Simulation summary

| Crystal | Space group | Functional | Result |
|---|---|---|---|
| MgAg6F8 | R-3 | r2SCAN meta-GGA | r.m.s. amplitude of thermal vibration of Ag along the c-axis at T = 298 K 0.134 Å; rms displacement of Ag perpendicular to c at 298 K 0.145 Å; r.m.s. amplitude of thermal vibration of Mg along the c-axis at T = 298 K 0.098 Å; rms displacement of Mg perpendicular to c at 298 K 0.103 Å; r.m.s. amplitude of thermal vibration of F along the c-axis at T = 298 K 0.150 Å; rms displacement of F perpendicular to c at 298 K 0.137 Å |
| MnMgAsO6 | P-31c | r2SCAN+U | r.m.s. amplitude of thermal vibration of Mg along the c-axis at T = 298 K 0.077 Å; rms displacement of Mg perpendicular to c at 298 K 0.080 Å; r.m.s. amplitude of thermal vibration of Mn along the c-axis at T = 298 K 0.070 Å; rms displacement of Mn perpendicular to c at 298 K 0.057 Å; r.m.s. amplitude of thermal vibration of As along the c-axis at T = 298 K 0.066 Å; rms displacement of As perpendicular to c at 298 K 0.064 Å |
| Fe2MgCu3O8 | R-3m | r2SCAN+U | r.m.s. amplitude of thermal vibration of O along the c-axis at T = 298 K 0.076 Å; rms displacement of O perpendicular to c at 298 K 0.082 Å |
| gamma-FeO2H | Cmc2_1 | r2SCAN+U+rVV10 | √⟨u_a²⟩ of Fe at 298 K 0.070 Å; RMS atomic displacement (Fe, b axis, 298 K) 0.081 Å; r.m.s. amplitude of thermal vibration of Fe along the c-axis at T = 298 K 0.064 Å; √⟨u_a²⟩ of O at 298 K 0.082 Å; RMS atomic displacement (O, b axis, 298 K) 0.083 Å; r.m.s. amplitude of thermal vibration of O along the c-axis at T = 298 K 0.078 Å |
| La3AsO3 | C2/m | r2SCAN meta-GGA | √⟨u_a²⟩ of La at 298 K 0.089 Å; RMS atomic displacement (La, b axis, 298 K) 0.080 Å; r.m.s. amplitude of thermal vibration of La along the c-axis at T = 298 K 0.087 Å; √⟨u_a²⟩ of As at 298 K 0.104 Å; RMS atomic displacement (As, b axis, 298 K) 0.094 Å; r.m.s. amplitude of thermal vibration of As along the c-axis at T = 298 K 0.095 Å |
| KH2PO2 | C2/c | r2SCAN meta-GGA | √⟨u_a²⟩ of P at 298 K 0.158 Å; RMS atomic displacement (P, b axis, 298 K) 0.158 Å; r.m.s. amplitude of thermal vibration of P along the c-axis at T = 298 K 0.150 Å; √⟨u_a²⟩ of O at 298 K 0.150 Å; RMS atomic displacement (O, b axis, 298 K) 0.193 Å; r.m.s. amplitude of thermal vibration of O along the c-axis at T = 298 K 0.165 Å |
| RhInF6 | C2/m | r2SCAN+rVV10 | √⟨u_a²⟩ of F at 298 K 0.124 Å; RMS atomic displacement (F, b axis, 298 K) 0.136 Å; r.m.s. amplitude of thermal vibration of F along the c-axis at T = 298 K 0.128 Å |
| NiBaTeO6 | P312 | r2SCAN+U | r.m.s. amplitude of thermal vibration of Ba along the c-axis at T = 298 K 0.074 Å; rms displacement of Ba perpendicular to c at 298 K 0.097 Å; r.m.s. amplitude of thermal vibration of Ni along the c-axis at T = 298 K 0.075 Å; rms displacement of Ni perpendicular to c at 298 K 0.061 Å; r.m.s. amplitude of thermal vibration of Te along the c-axis at T = 298 K 0.072 Å; rms displacement of Te perpendicular to c at 298 K 0.060 Å |
| IrNd2K2O7 | R-3c | r2SCAN meta-GGA | r.m.s. amplitude of thermal vibration of O along the c-axis at T = 298 K 0.092 Å; rms displacement of O perpendicular to c at 298 K 0.107 Å |
| ZrHfON2 | I4mm | r2SCAN meta-GGA | r.m.s. amplitude of thermal vibration of Hf along the c-axis at T = 298 K 0.069 Å; rms displacement of Hf perpendicular to c at 298 K 0.063 Å; r.m.s. amplitude of thermal vibration of Zr along the c-axis at T = 298 K 0.070 Å; rms displacement of Zr perpendicular to c at 298 K 0.064 Å; r.m.s. amplitude of thermal vibration of O along the c-axis at T = 298 K 0.076 Å; rms displacement of O perpendicular to c at 298 K 0.141 Å |
| ScCuS2 | Pnma | r2SCAN meta-GGA | √⟨u_a²⟩ of S at 298 K 0.087 Å; RMS atomic displacement (S, b axis, 298 K) 0.084 Å; r.m.s. amplitude of thermal vibration of S along the c-axis at T = 298 K 0.087 Å |
| Cu2Sc | I4/mmm | r2SCAN meta-GGA | r.m.s. amplitude of thermal vibration of Sc along the c-axis at T = 298 K 0.081 Å; rms displacement of Sc perpendicular to c at 298 K 0.081 Å; r.m.s. amplitude of thermal vibration of Cu along the c-axis at T = 298 K 0.088 Å; rms displacement of Cu perpendicular to c at 298 K 0.108 Å |
| NiMgO2 | P4/mmm | r2SCAN+U | r.m.s. amplitude of thermal vibration of Mg along the c-axis at T = 298 K 0.064 Å; rms displacement of Mg perpendicular to c at 298 K 0.063 Å; r.m.s. amplitude of thermal vibration of Ni along the c-axis at T = 298 K 0.057 Å; rms displacement of Ni perpendicular to c at 298 K 0.058 Å; r.m.s. amplitude of thermal vibration of O along the c-axis at T = 298 K 0.064 Å; rms displacement of O perpendicular to c at 298 K 0.064 Å |
| NbLaCa2O6 | Pc | r2SCAN meta-GGA | √⟨u_a²⟩ of Ca at 298 K 0.085 Å; RMS atomic displacement (Ca, b axis, 298 K) 0.079 Å; r.m.s. amplitude of thermal vibration of Ca along the c-axis at T = 298 K 0.093 Å; √⟨u_a²⟩ of La at 298 K 0.084 Å; RMS atomic displacement (La, b axis, 298 K) 0.079 Å; r.m.s. amplitude of thermal vibration of La along the c-axis at T = 298 K 0.084 Å |
| VScO3 | Pnma | r2SCAN+U | √⟨u_a²⟩ of Sc at 298 K 0.063 Å; RMS atomic displacement (Sc, b axis, 298 K) 0.080 Å; r.m.s. amplitude of thermal vibration of Sc along the c-axis at T = 298 K 0.070 Å; √⟨u_a²⟩ of V at 298 K 0.056 Å; RMS atomic displacement (V, b axis, 298 K) 0.060 Å; r.m.s. amplitude of thermal vibration of V along the c-axis at T = 298 K 0.058 Å |
| IrZnSbO6 | P4_2nm | r2SCAN meta-GGA | r.m.s. amplitude of thermal vibration of O along the c-axis at T = 298 K 0.063 Å; rms displacement of O perpendicular to c at 298 K 0.077 Å |
| ErCo(CN)6 | P63/mmc | r2SCAN meta-GGA | r.m.s. amplitude of thermal vibration of N along the c-axis at T = 298 K 0.141 Å; rms displacement of N perpendicular to c at 298 K 0.171 Å |
| VNbO4 | P2_1/c | r2SCAN+U | √⟨u_a²⟩ of Nb at 298 K 0.064 Å; RMS atomic displacement (Nb, b axis, 298 K) 0.057 Å; r.m.s. amplitude of thermal vibration of Nb along the c-axis at T = 298 K 0.059 Å; √⟨u_a²⟩ of V at 298 K 0.059 Å; RMS atomic displacement (V, b axis, 298 K) 0.066 Å; r.m.s. amplitude of thermal vibration of V along the c-axis at T = 298 K 0.059 Å |
| WNa6P4 | P6_3mc | r2SCAN meta-GGA | r.m.s. amplitude of thermal vibration of Na along the c-axis at T = 298 K 0.153 Å; rms displacement of Na perpendicular to c at 298 K 0.141 Å; r.m.s. amplitude of thermal vibration of W along the c-axis at T = 298 K 0.094 Å; rms displacement of W perpendicular to c at 298 K 0.088 Å; r.m.s. amplitude of thermal vibration of P along the c-axis at T = 298 K 0.119 Å; rms displacement of P perpendicular to c at 298 K 0.113 Å |
| Bi2MoO6 | Pca21 | r2SCAN meta-GGA | √⟨u_a²⟩ of O at 298 K 0.105 Å; RMS atomic displacement (O, b axis, 298 K) 0.102 Å; r.m.s. amplitude of thermal vibration of O along the c-axis at T = 298 K 0.099 Å |
| InScMnS4 | Imma | r2SCAN meta-GGA | √⟨u_a²⟩ of In at 298 K 0.099 Å; RMS atomic displacement (In, b axis, 298 K) 0.096 Å; r.m.s. amplitude of thermal vibration of In along the c-axis at T = 298 K 0.098 Å; √⟨u_a²⟩ of S at 298 K 0.100 Å; RMS atomic displacement (S, b axis, 298 K) 0.098 Å; r.m.s. amplitude of thermal vibration of S along the c-axis at T = 298 K 0.102 Å |
| LaGeBO5 stillwellite | P3_1 | r2SCAN meta-GGA | r.m.s. amplitude of thermal vibration of O along the c-axis at T = 298 K 0.081 Å; rms displacement of O perpendicular to c at 298 K 0.096 Å |
| ScCuBaS3 | Cmcm | r2SCAN meta-GGA | √⟨u_a²⟩ of Sc at 298 K 0.086 Å; RMS atomic displacement (Sc, b axis, 298 K) 0.092 Å; r.m.s. amplitude of thermal vibration of Sc along the c-axis at T = 298 K 0.081 Å; √⟨u_a²⟩ of S at 298 K 0.085 Å; RMS atomic displacement (S, b axis, 298 K) 0.088 Å; r.m.s. amplitude of thermal vibration of S along the c-axis at T = 298 K 0.084 Å |
| TaBa3NaS6 | R-3c | r2SCAN+rVV10 | r.m.s. amplitude of thermal vibration of Na along the c-axis at T = 298 K 0.108 Å; rms displacement of Na perpendicular to c at 298 K 0.146 Å; r.m.s. amplitude of thermal vibration of Ba along the c-axis at T = 298 K 0.105 Å; rms displacement of Ba perpendicular to c at 298 K 0.099 Å; r.m.s. amplitude of thermal vibration of Ta along the c-axis at T = 298 K 0.092 Å; rms displacement of Ta perpendicular to c at 298 K 0.088 Å |
| MgAl(HPO4)(PO4)·2H2O | P2_1 | r2SCAN meta-GGA | √⟨u_a²⟩ of H at 298 K 0.186 Å; RMS atomic displacement (H, b axis, 298 K) 0.170 Å; r.m.s. amplitude of thermal vibration of H along the c-axis at T = 298 K 0.187 Å; √⟨u_a²⟩ of P at 298 K 0.079 Å; RMS atomic displacement (P, b axis, 298 K) 0.079 Å; r.m.s. amplitude of thermal vibration of P along the c-axis at T = 298 K 0.079 Å |
| BaCa(CO3)2 | P321 | r2SCAN meta-GGA | r.m.s. amplitude of thermal vibration of Ba along the c-axis at T = 298 K 0.095 Å; rms displacement of Ba perpendicular to c at 298 K 0.087 Å; r.m.s. amplitude of thermal vibration of Ca along the c-axis at T = 298 K 0.099 Å; rms displacement of Ca perpendicular to c at 298 K 0.088 Å; r.m.s. amplitude of thermal vibration of C along the c-axis at T = 298 K 0.090 Å; rms displacement of C perpendicular to c at 298 K 0.090 Å |
| BaMg2FeH8 | P-3m1 | r2SCAN meta-GGA | r.m.s. amplitude of thermal vibration of Ba along the c-axis at T = 298 K 0.088 Å; rms displacement of Ba perpendicular to c at 298 K 0.091 Å; r.m.s. amplitude of thermal vibration of Mg along the c-axis at T = 298 K 0.093 Å; rms displacement of Mg perpendicular to c at 298 K 0.093 Å; r.m.s. amplitude of thermal vibration of Fe along the c-axis at T = 298 K 0.080 Å; rms displacement of Fe perpendicular to c at 298 K 0.067 Å |
| MnS2C2N2 | C2/m | r2SCAN+rVV10 | √⟨u_a²⟩ of N at 298 K 0.117 Å; RMS atomic displacement (N, b axis, 298 K) 0.168 Å; r.m.s. amplitude of thermal vibration of N along the c-axis at T = 298 K 0.160 Å; √⟨u_a²⟩ of S at 298 K 0.118 Å; RMS atomic displacement (S, b axis, 298 K) 0.147 Å; r.m.s. amplitude of thermal vibration of S along the c-axis at T = 298 K 0.146 Å |
| Cu2Nb8O21 | C2/m | r2SCAN meta-GGA | √⟨u_a²⟩ of O at 298 K 0.087 Å; RMS atomic displacement (O, b axis, 298 K) 0.075 Å; r.m.s. amplitude of thermal vibration of O along the c-axis at T = 298 K 0.080 Å |
| NiCo2V | R-3m | r2SCAN meta-GGA | r.m.s. amplitude of thermal vibration of V along the c-axis at T = 298 K 0.065 Å; rms displacement of V perpendicular to c at 298 K 0.062 Å; r.m.s. amplitude of thermal vibration of Co along the c-axis at T = 298 K 0.060 Å; rms displacement of Co perpendicular to c at 298 K 0.059 Å; r.m.s. amplitude of thermal vibration of Ni along the c-axis at T = 298 K 0.064 Å; rms displacement of Ni perpendicular to c at 298 K 0.064 Å |
| neodymium orthoferrite (FeNdO3) | - | r2SCAN+U | √⟨u_a²⟩ of Nd at 298 K 0.069 Å; RMS atomic displacement (Nd, b axis, 298 K) 0.067 Å; r.m.s. amplitude of thermal vibration of Nd along the c-axis at T = 298 K 0.070 Å; √⟨u_a²⟩ of Fe at 298 K 0.063 Å; RMS atomic displacement (Fe, b axis, 298 K) 0.061 Å; r.m.s. amplitude of thermal vibration of Fe along the c-axis at T = 298 K 0.062 Å |
| cavoite (V3CaO7) | - | r2SCAN+U | √⟨u_a²⟩ of Ca at 298 K 0.088 Å; RMS atomic displacement (Ca, b axis, 298 K) 0.082 Å; r.m.s. amplitude of thermal vibration of Ca along the c-axis at T = 298 K 0.093 Å; √⟨u_a²⟩ of V at 298 K 0.088 Å; RMS atomic displacement (V, b axis, 298 K) 0.064 Å; r.m.s. amplitude of thermal vibration of V along the c-axis at T = 298 K 0.067 Å |